Computed values

We ran r²SCAN+rVV10 on the (10-10) surface of NaSnP (#186) and found that its surface energy per unit area is 0.72 J m-2.
We ran r²SCAN+rVV10 on the (001) surface of ReTcSe₂S₂ (#2) and found that its surface energy per unit area is 0.18 J m-2.
We ran DFT-r2SCAN on the (001) surface of La₂Mg (#139) and found that its surface energy per unit area is 0.82 J m-2.
We ran r²SCAN+U on the (11-20) surface of Ba₂NiTeO₆ (#166) and found that its surface energy per unit area is 0.95 J m-2.
When the (110) surface of Bi₂W₂O₉ (#60) is calculated with DFT-r2SCAN (remark: perhaps lowered by a distortion), the surface energy per unit area is 0.63 J m-2.
When the (001) surface of Tc5Si3 (I4/mcm) is calculated with DFT-r2SCAN, the surface energy per unit area is 2.26 J m-2.
When the (110) surface of tantalum disilicide (#139) is calculated with DFT-PBEsol, the surface energy per unit area is 2.39 J m-2.
When the (110) surface of NH₄ZnF₃ (#115) (alternate slab termination) is calculated with r²SCAN+rVV10 (remark: may be polar), the surface energy per unit area is 2.17 J m-2.
We ran DFT-r2SCAN on the (100) surface of cadmium diarsenide (#33) and found that its surface energy per unit area is 0.35 J m-2.
When the (114) surface of chalcopyrite BeSnAs₂ (#122) is calculated with DFT-r2SCAN (remark: may be polar), the surface energy per unit area is 0.92 J m-2.
We ran DFT-r2SCAN on the (10-14) surface of Sc₃B₄O (#194) and found that its surface energy per unit area is 2.35 J m-2.
We ran DFT-r2SCAN on the (010) surface of NaCuO (#67) and found that its surface energy per unit area is 0.52 J m-2.
When the (213) surface of Mg₂InSbN₄ (#121) is calculated with DFT-r2SCAN (remark: may be polar), the surface energy per unit area is 1.81 J m-2.
When the (110) surface of CdZn₂Ge₃As₂P₄ (#122) is calculated with DFT-r2SCAN, the surface energy per unit area is 0.75 J m-2.
When the (10-14) surface of HfZrC₂ (#166) is calculated with DFT-r2SCAN, the surface energy per unit area is 1.78 J m-2.
We ran DFT-r2SCAN on the (0001) surface of actinium oxide (#164) and found that its surface energy per unit area is 0.82 J m-2.